We ran hybrid DFT (HSE06) on the Si vacancy adjacent to a F interstitial defect in zinc-blende SiGe [#216] (atomically ordered alloy, net magnetization 0 μB/cell (q = +1), 1 μB/cell (q = 0)) (remark: the same atoms are lower as another defect; the carrier changes its orbital on the way; from an extrapolated curve; such barriers missed their lab check, and real ones can be far lower) and found that its classical electron trapping barrier from configuration-coordinate potential energy curves, defect charge +1 before capture is 0.42 eV.